Q: What does transition-state theory on optB88-vdW//r2SCAN+rVV10 (no better than guessing on published processes) give for the initial uptake of bis(cyclopentadienyl)ruthenium with no inhibitor on bare Ru(0001) vs. bare amorphous Al2O3 (precursor partial pressure 10 Pa) (remark: r2SCAN+rVV10 missed its lab check on sticking probabilities; first steps on ideal surfaces, not a film's selectivity; one patch of a glass that a learned potential made; the limits are for a further step that takes 1 s or no time; this approach missed its lab check on selectivity; uptake on Ru(0001) may be too high; uptake on bare Al2O3 may be too low)?
A: The lower limit of log10 of the uptake rate on Ru(0001) over that on bare Al2O3 (150 °C) is 0.0, the lower limit of log10 of the uptake rate on Ru(0001) over that on bare Al2O3 (250 °C) is 15.1, the lower limit of log10 of the uptake rate on Ru(0001) over that on bare Al2O3 (350 °C) is 13.2, the upper limit of log10 of the uptake rate on Ru(0001) over that on bare Al2O3 (150 °C) is 20.6, the upper limit of log10 of the uptake rate on Ru(0001) over that on bare Al2O3 (250 °C) is 19.9 and the upper limit of log10 of the uptake rate on Ru(0001) over that on bare Al2O3 (350 °C) is 19.4.

Q: What does r2SCAN+rVV10 give for tetrakis(dimethylamido)hafnium adsorbed on a full inhibitor layer of butanethiol (bound by BuSH → C4H9S* + ½ H2; 5.3 per nm²), less one molecule per cell, on W(110), with half a layer of O in threefold hollows (2×1) (1.70 nm² cell) (remark: not checked against measurements; the reference layer relaxed to a lower form)?
A: The molecular adsorption energy (negative if bound) is -0.66 eV.

Task: estimate the transition-state theory on rev-vdW-DF2//r2SCAN+rVV10 result for HfCl4 adsorbed on a full inhibitor layer of butanoic acid (bound by nPrCOOH → C4H7O2* + ½ H2; 6.1 per nm²) on clean Cu(111) surface (in-plane cell area 1.48 nm², pressure of the gas 10 Pa) (remark: not checked against measurements; with estimated vibrations).
Answer: log10 of the equilibrium fractional coverage by the intact molecule, ignoring reactions (250 °C) -10.3

Q: What does transition-state theory on rev-vdW-DF2//r2SCAN+rVV10 give for dicarbonyl(cyclopentadienyl)(ethyl)ruthenium adsorbed on a full inhibitor layer of bis(dimethylamino)dimethylsilane (bound by SiMe2(NMe2)2 + H* → SiC4H12N* + C2H7N; 2.1 per nm²), less one molecule per cell, on amorphous SiO2 with 4.1 OH per nm² (1.45 nm² cell, gas at 10 Pa) (remark: not checked against measurements; one patch of a glass that a learned potential made; the reference layer relaxed to a lower form; the slab has a lower form; with estimated vibrations)?
A: The log10 of the equilibrium fractional coverage by the intact molecule, ignoring reactions (250 °C) is -8.0.

Task: estimate the transition-state theory on rev-vdW-DF2//r2SCAN+rVV10 result for bis(ethylcyclopentadienyl)ruthenium adsorbed on a full inhibitor layer of diethyl disulfide (bound by Et2S2 → 2 C2H5S*; 2.8 per nm²) on clean TiN(100) surface (in-plane cell area 1.78 nm², pressure of the gas 10 Pa) (remark: not checked against measurements; its electronic state is in doubt; with estimated vibrations).
Answer: log10 of the equilibrium fractional coverage by the intact molecule, ignoring reactions (250 °C) -9.9

Task: estimate the transition-state theory on rev-vdW-DF2//r2SCAN+rVV10 result for bis(cyclopentadienyl)ruthenium adsorbed on rutile SnO2(110) bearing 4.7 on-top (terminal) OH and 4.7 bridging OH per square nanometre (1.29 nm² periodic slab model) (remark: not checked against measurements; an electron probably moves on adsorption; sensitive to the slab's thickness).
Answer: Arrhenius activation energy of molecular desorption (250 °C) 0.51 eV, log10 of the rate constant of molecular desorption in s⁻¹ (150 °C) 10.2, log10 of the rate constant of molecular desorption in s⁻¹ (250 °C) 11.4, log10 of the rate constant of molecular desorption in s⁻¹ (350 °C) 12.2 and log10 of the rate constant of molecular desorption in s⁻¹ (450 °C) 12.8

Task: estimate the transition-state theory on r2SCAN+rVV10 result for the reaction O-H* + ZrCl4 → O-ZrCl3* + HCl at a full inhibitor layer of butanethiol (bound by BuSH + OH* → C4H9S* + H2O; 3.3 per nm²) on amorphous HfO2 with 6.7 OH per nm² (1.19 nm² cell, gas at 10 Pa) (remark: not checked against measurements; from a constrained structure, not a true saddle; one patch of a glass that a learned potential made; with estimated vibrations).
Answer: Arrhenius activation energy of the reaction from the adsorbed state (250 °C) 0.80 eV, log10 of the prefactor of the reaction from the adsorbed state in s⁻¹ (250 °C) 13.1, log10 of the rate constant of the reaction from the adsorbed state in s⁻¹ (250 °C) 5.4 and log10 of the reaction probability per collision (250 °C) 0.0

Q: What does r2SCAN+rVV10 give for the reaction N-H* + Ru(EtCp)2 → N-Ru(EtCp)* + EtCpH (Ru(EtCp)2 = bis(ethylcyclopentadienyl)ruthenium) at a full inhibitor layer of butanethiol (bound by BuSH + NH2* → C4H9S* + NH3; 3.4 per nm²), less one molecule per cell, on Si(100)-(2×1):NH2,H (one pair per dimer, NH2 confined to one side of the dimer row) (1.18 nm² periodic slab model)?
A: The reacting H-C distance at the transition state is 1.36 Å, the reacting Ru-N distance at the transition state is 2.16 Å, the reacting N-H distance at the transition state is 1.36 Å, the reacting Ru-C distance at the transition state (shortest of 5) is 2.15 Å and the reacting Ru-C distance at the transition state (longest of 5) is 3.24 Å.

Task: estimate the HSE06-D3(BJ)//r2SCAN+rVV10 result for MoCl5 adsorbed on a full inhibitor layer of butylphosphonic acid (bound by BuPO3H2 → PC4H10O3* + H*; 2.8 per nm²), less one molecule per cell, on OH-covered wurtzite CoO(0001) (5.7 bridging OH/nm²) as a model for the native oxide on Co (1.40 nm² periodic slab model) (remark: not checked against measurements; includes a rearrangement of the surface; its electronic state is in doubt).
Answer: molecular adsorption energy (negative if bound) -1.82 eV

Task: estimate the r2SCAN+rVV10 result for the reaction [C6H6N]* + Ru(EtCp)2 → EtCp* + [C6H6N]Ru(EtCp) (Ru(EtCp)2 = bis(ethylcyclopentadienyl)ruthenium) at a full inhibitor layer of aniline (bound by aniline + OH* → C6H6N* + H2O; 2.7 per nm²) on OH-terminated a-MoO3 (4.1 OH/nm²) as a model for molybdenum native oxide (1.46 nm² periodic slab model) (remark: not checked against measurements; a structure isn't fully relaxed; from a constrained structure, not a true saddle; one patch of a glass that a learned potential made).
Answer: transition-state energy (relative to the separated reactants) 1.25 eV and activation barrier (from the adsorbed state) 2.19 eV

Q: What does transition-state theory on r2SCAN+rVV10 give for the reaction O-H* + MoCp2H2 → O-MoH(C5H5)2* + H2 (MoCp2H2 = bis(cyclopentadienyl)dihydridomolybdenum) on amorphous Ta2O5 film surface with an areal OH density of 4.7/nm² (in-plane cell area 1.27 nm², pressure of the gas 10 Pa) (remark: this method missed its lab check on sticking probabilities; a lower path may exist; a structure isn't fully relaxed; one patch of a glass that a learned potential made; the slab has a lower form)?
A: The log10 of the net rate per site in s⁻¹, ignoring competing reactions (150 °C) is -3.3, the log10 of the net rate per site in s⁻¹, ignoring competing reactions (250 °C) is -2.0, the log10 of the net rate per site in s⁻¹, ignoring competing reactions (350 °C) is -1.8 and the log10 of the net rate per site in s⁻¹, ignoring competing reactions (450 °C) is -1.6.

Q: What does HSE06-D3(BJ)//r2SCAN+rVV10 give for H2 adsorbed on β-Si3N4(0001) with 6.0 OH and 6.0 NH per nm², carrying the product of O-H* + Ru(PhEt)(Et-chd) → O-Ru(PhEt)(Et-chd·H)* (1.50 nm² periodic slab model) (remark: not checked against measurements; the slab has a lower form)?
A: The molecular adsorption energy (negative if bound) is -0.11 eV.